First-principles data

Compound; Space group; Functional; Result; measured
NiVSe; Pnma, No. 62; PBE; magnetization M 0.0 μB per atom; -
Ti₂Al₃; P4/m, No. 83; r²SCAN; V/N 16 Å^3/atom; -
CsSbP2S6; P21; PBE; formation enthalpy -0.5 eV atom⁻¹; -
Cs₃Cr₂I₉; R3m, No. 160; PBE; computed minimum direct band gap 1.32 eV; -
RbMoBr₃; C2/c, No. 15; r²SCAN+U+rVV10; "calculated density 4.23 g/cm3; E_hull (compound itself excluded from the hull) 108 meV/atom"; -
CsLi2F3; Cmc21; DD-r²SCANH with spin-orbit coupling; computed VBM–CBM gap 12.4 eV; -
TlS; P2₁/c, No. 14; r²SCAN+rVV10; computed VBM–CBM gap 1.3 eV; TlS (I4/mcm): band gap 0.9 eV
CuMn₂S₃; Cc, No. 9; r²SCAN; formation enthalpy -0.8 eV atom⁻¹; -
YAg₃Cl₆; R-3, No. 148; r²SCAN+rVV10; magnetization M 0.0 μB per atom; -
Li₅Cu₃Re₈O₃₂; P3, No. 143; r²SCAN; formation enthalpy -1.7 eV atom⁻¹; -
PbCu₂F₆; C2, No. 5; r²SCAN; "maximum local magnetic moment 0.74 μ_B; saturation magnetic polarisation Js 0.00 T; FM stabilisation energy against the most favourable competing order -44 meV per magnetic atom"; -
Ba₄Nb₂O₉; Cm, No. 8; r²SCAN; "shear modulus 32 GPa; tensile modulus 84 GPa"; -